Calculations on PdZnF4 (space group I-4) with PBEsol yield an enthalpy of formation of -1.61 eV atom⁻¹.

With r²SCAN+D3(BJ)-ATM, we obtain for monoclinic aluminum niobate (space group C2/m) an enthalpy of formation of -3.10 eV atom⁻¹.

Calculations on Sn3BiSbSe6 (space group P312) with HSE06 yield an enthalpy of formation of -0.29 eV atom⁻¹.

With SevenNet-0 (machine-learned potential), we obtain for PtCu2Al (space group F-43m) an enthalpy of formation of -0.48 eV atom⁻¹.

With HSE06, we obtain for Sr2ZnAl6 (space group C2/m) an enthalpy of formation of -0.17 eV atom⁻¹.

With SevenNet-l3i5 (machine-learned potential), we obtain for ZrZnGa2 (space group P4/mmm) an enthalpy of formation of -0.50 eV atom⁻¹.

With rVV10, we obtain for Ge2Bi2TeSe5 (space group Cm) an enthalpy of formation of -0.28 eV atom⁻¹.

Calculations on FePtP (space group P4/nmm) with rev-vdW-DF2 yield an enthalpy of formation of -0.43 eV atom⁻¹.